Computed values

When the 16 O atoms (those within 4 Å of the defect) at an O vacancy with one H 2.6 Å away (charge -1; as H on metal; the missing O was bonded to 1 In, 1 Ga and 2 Zn; the metals nearest to the vacant site are Ga at 1.6 Å, In at 1.7 Å, Zn at 2.2 Å, Zn at 2.3 Å and Zn at 3.6 Å) in amorphous mixed oxide of indium, gallium and zinc in the atomic proportions 2:1:1 is calculated with r²SCAN (remark: not checked against measurements; a learned potential made the glass; metals trap two of the electrons, and in HSE06 such forms are almost never as stable as charge +1; without the cell's charged background, about 0.2 eV higher per unit of positive charge), the average O 1s XPS binding-energy shift (initial-state approximation, referenced to the same atoms without the defect) is -0.09 eV.
We ran r²SCAN on the 11 O atoms (those within 4 Å of the defect) at an O vacancy (charge +2; the missing O was bonded to 2 In and 2 Zn; nearest metals Zn at 1.9 Å, In at 1.9 Å, Zn at 2.0 Å, In at 2.5 Å and Zn at 3.0 Å) in amorphous In-Zn oxide (In:Zn = 1:2) (remark: not checked against measurements; a learned potential made the glass; without the cell's charged background, about 0.2 eV higher per unit of positive charge) and found that its average O 1s XPS binding-energy shift (initial-state approximation, referenced to the same atoms without the defect) is 0.21 eV.
We ran r²SCAN on the 14 O atoms (those within 4 Å of the defect) at an O vacancy holding one H (charge -1; as H on metal; the missing O was bonded to 4 Zn; nearest metals Zn at 1.8 Å, Zn at 1.9 Å, Zn at 2.1 Å, Zn at 2.1 Å and Ga at 3.5 Å) in amorphous mixed oxide of indium, gallium and zinc in the atomic proportions 5:1:6 (remark: not checked against measurements; a learned potential made the glass; it may ionize in a larger cell; metals trap two of the electrons, and in HSE06 such forms are almost never as stable as charge +1; without the cell's charged background, about 0.2 eV higher per unit of positive charge) and found that its average O 1s XPS binding-energy shift (initial-state approximation, referenced to the same atoms without the defect) is -0.16 eV.
When the 12 O atoms (those within 4 Å of the defect) at interstitial H (charge -1; as H on metal; nearest metals Ga at 1.5 Å, Ga at 2.2 Å, Ga at 2.6 Å, Ga at 3.2 Å and Ga at 3.3 Å) in In-Ga-O in the amorphous phase (In:Ga at. ratio 1:5) is calculated with r²SCAN (remark: not checked against measurements; a learned potential made the glass; usually not the lowest form at this charge; without the cell's charged background, about 0.2 eV higher per unit of positive charge), the average O 1s XPS binding-energy shift (initial-state approximation, referenced to the same atoms without the defect) is -0.01 eV.
We ran r²SCAN on the 10 O atoms (those within 4 Å of the defect) at interstitial H (charge -1; as H on metal; nearest metals Ga at 1.6 Å, Ga at 2.2 Å, Ga at 2.6 Å, In at 2.8 Å and Ga at 3.1 Å) in In-Ga-O in the amorphous phase (In:Ga at. ratio 1:2) (remark: not checked against measurements; a learned potential made the glass; usually not the lowest form at this charge; without the cell's charged background, about 0.2 eV higher per unit of positive charge) and found that its average O 1s XPS binding-energy shift (initial-state approximation, referenced to the same atoms without the defect) is 0.02 eV.
When the 14 O atoms (those within 4 Å of the defect) at an O vacancy holding one H (charge +1; as H on metal; the missing O was bonded to 1 In, 1 Ga and 1 Zn; nearest metals Ga at 1.8 Å, In at 2.1 Å, Zn at 2.3 Å, Ga at 3.1 Å and In at 3.7 Å) in amorphous mixed oxide of indium, gallium and zinc in the atomic proportions 3:2:1 is calculated with r²SCAN (remark: not checked against measurements; a learned potential made the glass; without the cell's charged background, about 0.2 eV higher per unit of positive charge), the average O 1s XPS binding-energy shift (initial-state approximation, referenced to the same atoms without the defect) is 0.17 eV.
When the 11 non-hydroxyl O atoms (those within 4 Å of the defect) at interstitial H (charge +1; as a hydroxyl; nearest metals In at 2.6 Å, In at 2.7 Å, In at 3.0 Å, In at 3.1 Å and In at 3.1 Å) in In-Zn-O in the amorphous phase (In:Zn at. ratio 2:1) is calculated with r²SCAN (remark: not checked against measurements; a learned potential made the glass; includes a lasting rearrangement of the glass; without the cell's charged background, about 0.2 eV higher per unit of positive charge), the average O 1s XPS binding-energy shift (initial-state approximation, referenced to the same atoms without the defect) is -0.01 eV.
We ran r²SCAN on the 11 O atoms (those within 4 Å of the defect) at an O vacancy (charge +2; the missing O was bonded to 4 In; nearest metals In at 2.2 Å, In at 2.5 Å, In at 2.6 Å, In at 2.7 Å and In at 3.1 Å) in amorphous mixed oxide of indium, gallium and zinc in the atomic proportions 3:1:1 (remark: not checked against measurements; a learned potential made the glass; without the cell's charged background, about 0.2 eV higher per unit of positive charge) and found that its average O 1s XPS binding-energy shift (initial-state approximation, referenced to the same atoms without the defect) is 0.19 eV.
When the 14 O atoms (those within 4 Å of the defect) at an O vacancy holding one H (charge -1; as H on metal; the missing O was bonded to 1 Ga and 3 Zn; nearest metals Zn at 1.3 Å, Ga at 1.7 Å, Zn at 2.0 Å, Zn at 2.1 Å and Zn at 3.2 Å) in amorphous Ga-Zn oxide (Ga:Zn = 1:2) is calculated with r²SCAN (remark: not checked against measurements; a learned potential made the glass; it may ionize in a larger cell; metals trap two of the electrons, and in HSE06 such forms are almost never as stable as charge +1; without the cell's charged background, about 0.2 eV higher per unit of positive charge), the average O 1s XPS binding-energy shift (initial-state approximation, referenced to the same atoms without the defect) is -0.12 eV.
We ran r²SCAN on the 15 O atoms (those within 4 Å of the defect) at an O vacancy holding one H (charge +1; as H on metal; the missing O was bonded to 2 Ga and 1 Zn; nearest metals Ga at 1.7 Å, Ga at 1.7 Å, Zn at 2.6 Å, Ga at 3.5 Å and Zn at 3.5 Å) in amorphous mixed oxide of indium, gallium and zinc in the atomic proportions 2:3:1 (remark: not checked against measurements; a learned potential made the glass; includes a lasting rearrangement of the glass; without the cell's charged background, about 0.2 eV higher per unit of positive charge) and found that its average O 1s XPS binding-energy shift (initial-state approximation, referenced to the same atoms without the defect) is 0.08 eV.
When the 15 O atoms (those within 4 Å of the defect) at an O vacancy holding one H (charge +1; as H on metal; the missing O was bonded to 2 In and 1 Ga; nearest metals In at 2.0 Å, Ga at 2.0 Å, In at 2.1 Å, Ga at 3.2 Å and Zn at 3.6 Å) in amorphous In-Ga-Zn oxide (In:Ga:Zn = 2:1:2) is calculated with r²SCAN (remark: not checked against measurements; a learned potential made the glass; includes a lasting rearrangement of the glass; without the cell's charged background, about 0.2 eV higher per unit of positive charge), the average O 1s XPS binding-energy shift (initial-state approximation, referenced to the same atoms without the defect) is 0.05 eV.
When the 12 O atoms (those within 4 Å of the defect) at an O vacancy holding one H (charge -1; as H on metal; the missing O was bonded to 2 In and 2 Zn; nearest metals Zn at 1.7 Å, Zn at 2.0 Å, In at 2.1 Å, In at 2.1 Å and In at 3.1 Å) in amorphous mixed oxide of indium, gallium and zinc in the atomic proportions 1:1:2 is calculated with r²SCAN (remark: not checked against measurements; a learned potential made the glass; it may ionize in a larger cell; metals trap two of the electrons, and in HSE06 such forms are almost never as stable as charge +1; without the cell's charged background, about 0.2 eV higher per unit of positive charge), the average O 1s XPS binding-energy shift (initial-state approximation, referenced to the same atoms without the defect) is -0.22 eV.
When the 9 non-hydroxyl O atoms (those within 4 Å of the defect) at interstitial H (charge -1; as a hydroxyl; nearest metals Ga at 2.4 Å, In at 2.5 Å, In at 2.6 Å, Ga at 3.1 Å and In at 3.2 Å) in In-Ga-O in the amorphous phase (In:Ga at. ratio 1:1) is calculated with r²SCAN (remark: not checked against measurements; a learned potential made the glass; metals trap two of the electrons, and in HSE06 such forms are almost never as stable as charge +1; includes a lasting rearrangement of the glass; without the cell's charged background, about 0.2 eV higher per unit of positive charge), the average O 1s XPS binding-energy shift (initial-state approximation, referenced to the same atoms without the defect) is -0.23 eV.
When the model's 3 O atoms bonded to two Hf and one Ga in the amorphous HfO2 in a stack of a-HfO$_2$ on a-InGa$_3$Zn$_2$O$_8$ is calculated with PBEsol on HSE06 geometries (remark: atoms' shifts narrowly missed their lab check; one small model of the interface), the ⟨ΔE$_B$⟩ of O 1s (initial state, zero at the mean line inside the amorphous HfO$_2$) is 0.47 eV, the minimum initial-state ΔBE(O 1s) vs. mean line in the a-HfO$_2$ interior is 0.30 eV and the max. initial-state O 1s BE shift (vs. mean BE inside the a-HfO$_2$) is 0.65 eV.
When the 12 non-hydroxyl O atoms (those within 4 Å of the defect) at interstitial H (charge -1; as a hydroxyl; nearest metals Zn at 2.4 Å, Ga at 2.4 Å, Ga at 2.6 Å, Ga at 2.8 Å and Zn at 3.1 Å) in amorphous mixed oxide of indium, gallium and zinc in the atomic proportions 1:3:6 is calculated with r²SCAN (remark: not checked against measurements; a learned potential made the glass; metals trap two of the electrons, and in HSE06 such forms are almost never as stable as charge +1; without the cell's charged background, about 0.2 eV higher per unit of positive charge), the average O 1s XPS binding-energy shift (initial-state approximation, referenced to the same atoms without the defect) is -0.12 eV.
When the 12 O atoms (those within 4 Å of the defect) at an O vacancy (charge 0; the missing O was bonded to 3 In; nearest metals In at 1.6 Å, In at 1.9 Å, In at 2.3 Å, In at 3.3 Å and In at 3.5 Å) in amorphous In-Ga oxide (In:Ga = 2:1) is calculated with r²SCAN (remark: not checked against measurements; a learned potential made the glass), the average O 1s XPS binding-energy shift (initial-state approximation, referenced to the same atoms without the defect) is 0.03 eV.